crystal & symmetry & theory & remark & bulk over shear modulus & longitudinal sound speed [km/s] & transverse sound speed [km/s] & mean sound speed [km/s] & Debye temperature [K] & minimum lattice thermal conductivity [W/(m K)] \\
\hline
Y3PdAgAuIn3 & P-6 & DFT (r2SCAN) & metallic, and in good metals electrons carry most of the heat & 2.17 & 4.12 & 2.20 & 2.46 & 260 & 0.60 \\